Calculations on an O atom (bonded to 1 In and 2 Ga; 3.71 Å from the defect) at interstitial H (charge -1; as a hydroxyl; nearest metals Ga at 2.4 Å, In at 2.5 Å, Zn at 2.6 Å, In at 2.6 Å and Ga at 3.5 Å) in amorphous InGaZnO4 (cooled at 3 K/ps) with r²SCAN (remark: not checked against measurements; a learned potential made the glass; metals trap two of the electrons, and in HSE06 such forms are almost never as stable as charge +1; includes a lasting rearrangement of the glass; without the cell's charged background, about 0.2 eV higher per unit of positive charge; with the core hole its sign may differ) yield an initial-state contribution to the O 1s binding energy shift from the average over O atoms in the defect-free film of 0.60 eV and an initial-state oxygen 1s core-electron binding energy minus that of the same atom without the defect of 0.42 eV.